Simulation summary

| Compound | Case | Method | Remark | Result |
|---|---|---|---|---|
| (Mo_WV_Se) pair in suspended monolayer 2H-WSe2 | - | HSE | such values missed their lab check | transition level above valence band (0/-1) 1.48 eV; transition level below conduction band (0/-1) 0.59 eV; transition level relative to the vacuum level (0/-1) -3.99 eV |
| the reactant complex of the gas-phase abstraction Ni(tmeda)Cl2 + CH3 → Ni(tmeda)Cl + CH3Cl | doublet; tmeda: tetramethylethylenediamine | PBE0-D3(BJ)//ωB97X-D3(BJ) | not checked against measurements; spin-contaminated | enthalpy at 298 K relative to the separated reactants -53.4 kJ/mol |